formula & system & functional & remark & no. of itinerant holes per dopant atom \\
\hline
F-43m BAs host with magnesium incorporated at 1.56% of the boron lattice positions (5.7×10²⁰ cm⁻³) & periodic dopants in charge state q = 0, undoped lattice parameters from r2SCAN, w/o SOC & r2SCAN & not checked against measurements & 1 \\
Be-substituted Si$_{3}$Ge (P-4m2, 6.25% of Ge atoms replaced, dopant density 7.5×10²⁰ cm⁻³) & non-SOC calculation, ordered alloy host at its undoped r2SCAN lattice constants, periodic neutral impurity array & LAK on r2SCAN geometries & not checked against measurements & 2 \\